First-principles data

We ran r²SCAN on a neutral Se vacancy in TlGdSe2 (P63/mmc) (Se-rich) and found that its formation energy E_f is 4.32 eV. We ran r²SCAN on a neutral Cd vacancy in Cd5ZnO6 (C2/m) (Cd-rich) and found that its formation energy E_f is 4.01 eV. We ran r²SCAN on a V_Co^{0} center in Heusler MnCo2Si (under cobalt-rich conditions) and found that its formation energy E_f is 1.55 eV. We ran r²SCAN on a V_Ga^{0} center in tetragonal SnGaInZnN4 (P-421m, no. 113) (under gallium-rich conditions) and found that its formation energy E_f is 6.67 eV. We ran r²SCAN+rVV10 on a V_Ag^{0} center in monoclinic Bi2AgCuK4 (C2/m, no. 12) (under silver-rich conditions) and found that its formation energy E_f is 0.72 eV. We ran r²SCAN on a neutral Cd vacancy in HgCd3O4 (Pmn21) (Cd-rich) and found that its formation energy E_f is 5.11 eV. When a neutral O vacancy in NaSr5Mn6O18 (P63) (O-rich) is calculated with r²SCAN, the formation energy E_f is 0.39 eV. We ran r²SCAN on a V_O^{0} center in orthorhombic zinc tantalate (Pbcn, no. 60) (under oxygen-rich conditions) and found that its formation energy E_f is 5.63 eV.